DFT results

Na3RhPu3S8 (space group R-3m); DFT-HSE06; calculated Eg 0.00 eV
La2Rh6B (space group Fm-3m); DFT-r2SCAN; calculated Eg 0.00 eV